DFT results

[LDA] MoS2Se2W [Pm, monoclinic], two-dimensional (2D) nanosheet, number of layers: 1 (remark: doubtful): electron affinity χ = 4.6 eV
[LDA] Ga3SeTe2, two-dimensional (2D) nanosheet (remark: doubtful): ionisation energy = 5.2 eV
[PBEsol] CdHg2Te3 [Imm2], (010) surface, 6.9 Å film: electron affinity χ = 4.1 eV
[HSE06] GeMgO4Zn [Imma, orthorhombic], Zn-site Cu (Cu(Zn)), substituted fraction x = 1/4 (remark: doubtful): calculated widest band gap in the vicinity of the Fermi level = 2.846 eV
[PBE0@PBE] 2H-S2Sn [P-3m1, trigonal], two-dimensional (2D) nanosheet, number of layers: 1: calculated lowest direct bandgap = 3.385 eV [expt.: bulk S2Sn (CdI2 type (C6), P-3m1): smallest direct gap = 2.88 eV (direct transition, optical absorption)]
[LDA] CuAu-ordered Ga2AsP [P-4m2]: θ_D^el = 387.6 K
[rev-vdW-DF2] ordered SnS0.5Se0.5 [Pmc21, orthorhombic]: lattice parameter along the a axis = 4.104 Å, b lattice parameter = 4.427 Å, unit-cell parameter c = 11.50 Å, D_calc = 5.537 g cm⁻³, average nearest-neighbor distance = 2.695 Å, mean spacing of neighbouring layers = 5.752 Å
[MACE-MPA-0+D3(BJ) (machine-learned potential)] GeSSe [P3m1], sheet, 1 layer: energy of cleavage = 0.5 J m⁻²
[PBEsol] Si [I41/amd], under +1% of biaxial strain in the (001) plane: lattice parameter along the a axis = 3.881 Å, unit-cell parameter c = 5.390 Å
[r²SCAN] PtRu2 [Immm, orthorhombic], Ru-site Ni (Ni(Ru)), substituted fraction x = 1/18: electronic DOS in a window of about ±0.4 eV centered on the Fermi energy = 0.908 states/eV per atom
[PBEsol] Cu2LiNaSe4Ti [P-42m, tetragonal]: formation energy per atom = -0.8 eV atom⁻¹
[PBEsol] WMoN [Imma], (110) surface, 7.4 Å film: E_vac − E_F = 4.4 eV